Compound  System  Theory  Remark  Isotropic HFCC of magnesium-25 [MHz]  b(²⁵Mg) = (A∥ − a)/2 [MHz]
B1 MgO  N_O center, charge 0, spin 1/2, about D3d symmetry, nucleus: Mg with 5 O at 2.07 to 2.12 Å and 1 N at 2.14 Å, 2.14 Å from the atom with the most spin, mean of 6 alike  DD-PBE0 on HSE06 geometries  the isotropic part lacks core polarization  -0.55  -0.89